At the r²SCAN+rVV10 level, tetragonal Rb₂MgSiS₄ in I-42m shows an IR intensity of the strongest mode of 827 km/mol per formula unit, a summed intensity of all IR-active modes per unit volume of 12.15 km/mol per Å³, a ratio of strongest-line to total infrared intensity (I_max/I_tot) of 34 % and a maximum phonon frequency ω_max at the Gamma point (no NAC) of 510 cm-1.